r2SCAN predicts that a (110)-oriented Al2Cu4Sr3 surface (#12) (d_slab = 8.0 Å) has a density of states within about 0.2 eV of the Fermi energy of 0.639 states/eV per atom. LDA predicts that a Ru(Ir) center in Co3Ir4Fe (#12) (on 1 of 16 sublattice sites) has a density of states within about 0.4 eV of the Fermi energy of 1.458 states/eV per atom, an electron spin polarization in an energy window around EF of 0.50 %, a total magnetic moment per cell of 17.14 Bohr magnetons and a maximum atom-resolved spin moment of 2.340 Bohr magnetons. r2SCAN gives Mo substituting for Mn in MnNi6Ga (P4/mmm) (1 in 4) a density of states within about 0.4 eV of the Fermi energy of 0.645 states/eV per atom, an electron spin polarization in an energy window around EF of -28.35 %, a total magnetic moment per cell of 20.32 Bohr magnetons and a maximum atom-resolved spin moment of 3.735 Bohr magnetons. r2SCAN predicts that GaScY (#62) has a density of states within about 0.4 eV of the Fermi energy of 0.904 states/eV per atom. EAM (force field) gives Ag3Pt2 (#139) a second-order elastic constant C44 of 57.49 GPa, a Poisson's ratio from the Hill-averaged bulk and shear moduli of 0.357, a polycrystalline longitudinal sound velocity of 3.752 km s⁻¹, a polycrystalline transverse sound velocity of 1.770 km s⁻¹ and a ΘD (elastic) of 237.0 K. r²SCAN+SOC gives a neutral Vac(Al) center in Al3CuAuNiZr3 (#143) (pure-element reservoirs, 27-atom supercell) (remark: doubtful: it includes the strain energy of another functional's geometry) an E_f of 3.1 eV. WC predicts that xilingolite (Bi2Pb3S6) has a calculated maximum bandgap in the neighbourhood of the Fermi energy of 0.490 eV and a calculated HOMO-LUMO gap of 0.490 eV. PBEsol predicts that AgPt2Mg6 (#164) has a density of states within about 0.2 eV of the Fermi energy of 0.356 states/eV per atom. PBEsol predicts that the (010) surface of TbSeO3Cl (Pnma) (7.0 Å film) has a maximum atom-resolved spin moment of 5.789 Bohr magnetons. PBEsol predicts that a (10-11)-oriented Ni surface (#166) (d_slab = 10.5 Å) has an average distance from each atom to its closest neighbor of 2.412 Å, a slab thickness between the outermost nuclei of 9.086 Å and a shortest interatomic distance of 2.372 Å. r2SCAN predicts that the (100) surface of Ti3In (I4/mmm) (6.0 Å film) has a WF of 3.9 eV. PBEsol gives In4SbTe3 (#139) a formation energy per atom of -0.2 eV/atom. PBEsol gives Sr2MnO3F (P4/nmm) (remark: not the ground state) a second-order elastic constant C13 of 78.85 GPa, a second-order elastic constant C33 of 173.0 GPa, a second-order elastic constant C44 of 37.63 GPa, a maximum atom-resolved spin moment of 3.217 Bohr magnetons, a Poisson's ratio from the Hill-averaged bulk and shear moduli of 0.311 and a polycrystalline longitudinal sound velocity of 5.860 km s⁻¹. PBEsol predicts that a (001)-oriented Ni3Pt4Ta2 surface (#12) (d_slab = 7.5 Å) has a WF of 5.0 eV. HSE12 gives Ga4P3As (Pm) a calculated maximum bandgap in the neighbourhood of the Fermi energy of 1.513 eV and a calculated HOMO-LUMO gap of 1.513 eV. In experiments on GaP0.75As0.25 (alloy, F-43m), the band gap is 2.12 eV (300 K, indirect, single-crystal epitaxial film, optical measurement). HISS gives a (001)-oriented LaSbO4 surface (#15) (d_slab = 6.1 Å) an ionization potential (IP) of 7.3 eV.